Calculated properties

Nb5 Pt1 Ta6 (Immm) / DFT (r2SCAN) / unscreened free-electron (Drude) plasma energy: 5.70 eV / smallest principal value of unscreened ħω_p: 5.06 eV / lowest plasmon energy: 14.35 eV / localised surface plasmon Q factor (−ε_1/ε_2) for 633 nm light: 0.37 / solar absorptance of an opaque sample: 33 % / light transmittance τ_v of a 10 nm layer: 22 %